First-principles data

With SevenNet-l3i5 (machine-learned potential), we obtain for Sn2Ni5MnN2 (I4/mmm) (remark: doubtful: the cell and its end members may not have kept one structure) an excess enthalpy over a mechanical mixture of Pm-3m Mn3SnN and Pm-3m Ni3SnN of -24.50 meV atom⁻¹.
With DFT-LDA, we obtain for Pd3Ga2B (Pmm2) (remark: doubtful: it includes the strain energy of another functional's geometry) a formation enthalpy of -0.3 eV per atom.